First-principles data

Ga4B2As3Sb3 (P3m1), +1.5% biaxial strain in the (0001) plane by r²SCAN → strain perpendicular to the (0001) plane -0.579 %
RbNa2CuO2 (I4/mmm) by GGA-PBEsol (remark: doubtful) → hole eff. mass (directional harmonic avg.) 2.590 m_0
Fe₂SnPb (Imm2) by AM05 (remark: doubtful: it includes the strain energy of another functional's geometry) → mixing energy relative to FeSn and FePb in the P6/mmm structure 9.870 meV per atom
TiIrCoAl (F-43m), on the lattice of HfIrCoAl by optB86b-vdW+SOC → mean density of states in a window of roughly ±0.2 eV centred on E_F 0.385 states/eV per atom, highest spin magnetic moment among all atomic sites 1.018 μ_B, maximum magnitude of the site-projected orbital moment 0.014 μ_B
Mg₂CdZnO₄ (I-42m), (001) in-plane biaxial strain of +2.4% by AM05 → computed energy gap 1.48 eV
MoCo₂ (Cmcm), external pressure of 5 GPa by MACE-MPA-0 (machine-learned potential) → volume per atom 11.8 Å³/atom
Fe₃GaSi₂ (P6/mmm), (0001) in-plane biaxial strain of +1.6%, no out-of-plane cell relaxation by PET-OMat-S (machine-learned potential) → maximum zone-centre vibrational frequency of the computational cell 428.5 cm^-1, strain energy 9.535 meV per atom, half-trace of the in-plane stress tensor (compression negative) 6.604 GPa
MgHg6Te7 (R3m), +1.6% uniaxial strain along [0001] by r²SCAN → length of lattice vector a 4.624 Å, lattice parameter c 80.55 Å, ρ 7.084 g/cm³, average nearest-neighbour interatomic distance 2.843 Å, shortest bond length from Te to its first coordination sphere 2.813 Å, d_max from Te to its first coordination shell 2.874 Å
Rb₃AuCl₂ (I4/mmm) by HSE → computed minimum direct band gap 3.445 eV
Cs2Al2Sb2S (C2/m) by r²SCAN → Sb-site bond length averaged over the 3 nearest neighbours 2.723 Å
Sc₄InGa (Amm2) by HSE → mean density of states in a window of roughly ±0.4 eV centred on E_F 0.912 states/eV per atom
ScZrLiZn (P4mm) by r2SCAN+D3(BJ) → mean density of states in a window of roughly ±0.2 eV centred on E_F 0.974 states/eV per atom, Fermi velocity averaged over the Fermi surface 1.742 10⁵ m/s
Ge₂N₂O (Cmc2₁), uniaxial strain ∥ [010]: -1% by LDA → strain energy 0.673 meV per atom, longitudinal stress in uniaxial tension (+) or compression (−) -1.369 GPa
LaYSc₂Au₄Si₄ (C2/m) by HSE → computed energy gap 0.00 eV
ZrRu₂N₃ (P4/mmm) by r²SCAN → volume per atom 10.7 Å³/atom
Li6AsSb (P-6m2) by r²SCAN → hole eff. mass (directional harmonic avg.) 0.439 m_0
SnSi2P3 (P1) by rVV10 → volume per atom 23.1 Å³/atom
Rh3Ir (Pm-3m) by PET-OMat-S (machine-learned potential) → lowest zone-center optical phonon frequency (negative if imaginary) 147.4 cm^-1
MgCd₃Te₄ (Pmm2), +1.2% [001]/[010] shear strain by PET-OMat-S (machine-learned potential) (remark: without LO-TO splitting) → maximum zone-center phonon frequency (no LO-TO splitting) 242 cm^-1
NbCo₂Cu (P4/mmm) by LDA → lowest zone-center optical phonon frequency (negative if imaginary) 166.9 cm^-1
WAlS4 (Cmmm) by GGA-PBEsol → mean density of states in a window of roughly ±0.2 eV centred on E_F 0.599 states/eV per atom
3R-niobium(IV) sulfide, (0001) in-plane biaxial strain of -1% by r2SCAN+D3(BJ) → mean density of states in a window of roughly ±0.2 eV centred on E_F 0.882 states/eV per atom, Fermi velocity averaged over the Fermi surface 2.294 10⁵ m/s, strain energy 3.118 meV per atom, half-trace of the in-plane stress tensor (compression negative) -2.668 GPa
Cd₃ZnTe₃S (Pmm2), uniaxial strain ∥ [001]: +2% by DD-RSH-CAM+SOC → computed energy gap 1.33 eV
SrZn2SnSi (I4mm) by HSE12s → computed energy gap 0.00 eV
Y2CrN3 (C2/m) by PET-OMat-S (machine-learned potential) → volume per atom 13.0 Å³/atom
Mg₂Si₂PSbAs₂ (C2), (001) in-plane biaxial strain of +3% by HSE → computed energy gap 1.56 eV
Sc₃SeP₂ (Immm) by GGA-PBEsol → volume per atom 18.6 Å³/atom
Y₃Sc₂InN₆ (C2/m) by r2SCAN0 → volume per atom 13.1 Å³/atom
K₂ScInI₄Br₂ (P-1), cell parameters taken from Rb₂ScInI₄Br₂ by HSE → computed energy gap 3.01 eV
NbCdGa₂ (P4/mmm) by GGA-PBEsol → heat of formation -0.10 eV/atom
Ga₂Al₂BP₅ (R3m) by PET-OMat-S (machine-learned potential) (remark: without LO-TO splitting) → maximum zone-center phonon frequency (no LO-TO splitting) 713 cm^-1
Cd₂Zn₂Se₃Te (R3m) by r²SCAN → lowest zone-center optical phonon frequency (negative if imaginary) 29.19 cm^-1